AgBaTeF (space group P4/nmm), on the lattice of EuAgTeF
functional: DFT (r2SCAN)
c33: 79.97 GPa
c44: 37.50 GPa
isotropic Poisson ratio (VRH): 0.343
longitudinal wave velocity of the polycrystalline aggregate: 4.031 km/s
polycrystalline shear wave velocity: 1.972 km/s
ΘD (elastic): 234.7 K

C8O4S2 (space group Pca21)
functional: TASK
electron effective mass m*: 5.35 m₀

Co4V3TaGe4 (space group Pm)
functional: hybrid DFT (HSE06)
heat of formation: -0.18 eV atom⁻¹

Ga6N2P3As (space group P3m1), +1.5% shear strain between [1-100] and [0001]
functional: DFT (r2SCAN)
nearest-neighbor distance averaged over all atoms: 2.175 Å
shortest P nearest-neighbour distance: 2.287 Å
longest P bond length in the first coordination shell: 2.353 Å

NaRb2SbO4 (space group I-4)
functional: B1WC
calculated Eg: 4.28 eV

ZrCaTeO6 (space group P312)
functional: DFT (PBEsol)
arithmetic mean of the Voigt and Reuss shear moduli: 46.90 GPa
Young's modulus (Voigt–Reuss–Hill average): 121.6 GPa
c11: 226.9 GPa
c12: 116.2 GPa
c13: 54.45 GPa

MgCd7S6Se2 (space group P3m1)
functional: HSEsol
calculated Eg (direct): 1.733 eV

CSe2 (carbon diselenide) (space group P42/mnm)
functional: r2SCAN+D3(BJ)
remark: doubtful
electron effective mass m*: 1.07 m₀

zinc-blende BeS (space group F-43m)
functional: SevenNet-0 (machine-learned potential)
mean atomic volume: 14.5 Å³/atom

NiTaF6 (space group P4/mmm), P4/mmm order with 33% unlike pairs
functional: DFT (LDA)
net spin moment: 0.21 Bohr magnetons per atom

PbZnSSe (space group R-3m)
functional: PET-MAD-S 1.6 (machine-learned potential)
arithmetic mean of the Voigt and Reuss shear moduli: 22.42 GPa
Young's modulus (Voigt–Reuss–Hill average): 60.41 GPa
c11: 86.26 GPa
c12: 55.75 GPa
c13: 48.18 GPa
c33: 119.3 GPa

Al10MgO16 (space group R3m)
functional: hybrid DFT (HSE06)
calculated Eg (direct): 6.716 eV